First-principles data

With PBE, we obtain for the (101) surface plane of diiron boride [I4/mcm, #140] (8.0 Å thin film) a density of states within about 0.2 eV of the Fermi level of 0.732 states/eV per atom, a spin polarisation near the Fermi level of -26.28 % and a largest spin moment on one atom of 2.695 μB. With r2SCAN+SOC, we obtain for the (010) surface plane of WMoGe2Si2 [Amm2, #38] (7.0 Å thin film) (remark: doubtful) a density of states within about 0.2 eV of the Fermi level of 0.628 states/eV per atom. With PBE, we obtain for SrCd2Sb2 [P-3m1, #164] (remark: doubtful) a density of states within about 0.2 eV of the Fermi level of 0.029 states/eV per atom. Calculations on the (0001) surface plane of Mn3Ir [P6_3/mmc, #194] (4.0 Å thin film) with PBEsol (remark: doubtful) yield a density of states within about 0.2 eV of the Fermi level of 1.106 states/eV per atom. Calculations on the (001) surface plane of MnP-type palladium monosilicide [Pnma, #62] (12.2 Å thin film) with PBEsol yield a density of states within about 0.2 eV of the Fermi level of 0.400 states/eV per atom. Calculations on the (100) surface plane of YCuCoP2 [I-4m2, #119] (7.7 Å thin film) with PBEsol yield a density of states within about 0.2 eV of the Fermi level of 0.568 states/eV per atom. With PBE, we obtain for Ti2ZnSn [Pmmm, #47] a density of states within about 0.2 eV of the Fermi level of 0.766 states/eV per atom. Calculations on Ti2CN [Pmmn, #59] with PBEsol yield a density of states within about 0.2 eV of the Fermi level of 0.282 states/eV per atom.